Calculated properties

NdNi₄Cu (Cmmm, no. 65), (001) in-plane biaxial strain of -0.75% by DFT-PBEsol (remark: doubtful: the cells may be in different spin or electronic states, so their differences needn't come from the stated change) → shortest distance from Nd to its first shell of neighbours 2.746 Å